r2SCAN meta-GGA run on In2AlAs3 (#119), As_Al×, relative to the pure elements, supercell of 30 atoms (remark: doubtful) finished: defect formation energy = 2.40 eV
DFT (PBE) run on fluorite-type PtAl2 (Fm-3m), (110) surface, 6.3 Å film finished: surface energy = 1.37 J/m2
DFT (PBE) run on AgCuIn4 (#97), Ni_Cu, 1 in every 4 substituted finished: density of states within about 0.4 eV of the Fermi level = 0.379 states/eV per atom
SevenNet-0 (machine-learned potential) run on CdInGaSe4 (I-4), neutral H interstitial, 35-atom cell, from the pure elements finished: defect formation energy = 0.37 eV
optB88-vdW run on alpha-SnO (#129), two-dimensional crystal, 1 ML finished: energy of formation = -1.35 eV/atom
DFT-LDA run on ordered TiSi0.5Ge0.5 (010) surface (#12), 9.1 Å thick (remark: doubtful: it includes the strain energy of another functional's geometry) finished: surface energy = 1.95 J/m2
PET-OMAD-S (machine-learned potential) run on ordered Ta0.5Nb0.5N (#187) (remark: without LO-TO splitting) finished: top optical phonon = 594 cm-1
DFT (PBEsol) run on TaZrCu (100) surface (#107), 7.2 Å thick finished: density of states within about 0.2 eV of the Fermi level = 1.066 states/eV per atom
DFT-LDA run on In4Ga2AsP5 (#8) finished: energy of formation = -0.27 eV/atom
rSCAN run on Al2B3N5 (#160), V_Al× (site 2 of 2), relative to the pure elements, supercell of 40 atoms (remark: doubtful: it includes the strain energy of another functional's geometry) finished: defect formation energy = 8.09 eV
HSE06@PBE run on tetragonal BiOCl, two-dimensional crystal, 1 ML finished: electron affinity = 4.39 eV
DFT (PBEsol) run on BaCaAl4 (Pmmm), neutral Al-on-Ca antisite, 24-atom cell, from the pure elements (remark: doubtful: it includes the strain energy of another functional's geometry) finished: defect formation energy = 1.90 eV